| crystal | symmetry | case | method | remark | result |
|---|---|---|---|---|---|
| AuHgSn8 | C222, no. 21 | - | PET-MAD-S 1.6 (machine-learned potential) | - | atomic volume 26.4 Å3/atom |
| germanium(IV) sulfide (GeS2) | - | 2D sheet, uniaxial strain of -1.5% in the sheet plane, transverse to the shortest primitive vector | HSE06@PBE | - | valence band maximum below the vacuum level 6.15 eV |
| Pd3Li3Al2 | Pmm2 | - | PET-OMat-S (machine-learned potential) | without LO-TO splitting | top zone-centre optical mode 455 cm⁻¹ |
| In2PSb | R3m, no. 160 | under 1 GPa pressure | PET-OMat-S (machine-learned potential) | - | atomic volume 30.7 Å3/atom |